DFT results

crystal & case & functional & remark & E$_{a}$ from the adsorbed state [eV] & transition-state energy relative to the separated reactants [eV] & overall barrier height with desorption, max(E$_{j}$ − E$_{i}$) for state j after state i [eV] \\
\hline
Si(100)-(2×1), with one OH and one H on each dimer, and every OH on the same side of the row & etch step (*Si)2(*SiH)Si(OH) + HF(g) + HF(g) → (*Si)2(*SiH)SiF + HF(g) + H2O(g) (HF replacing OH, with a second HF as the proton's relay), 1.18 nm² cell & HSE06-D3(BJ)//r2SCAN+rVV10 & r2SCAN+rVV10 missed its lab check on barriers; a barrierless path may exist; a higher saddle may lie on the way; the saddle covers only a later part of the step & 0.56 & -0.54 & 0.80 \\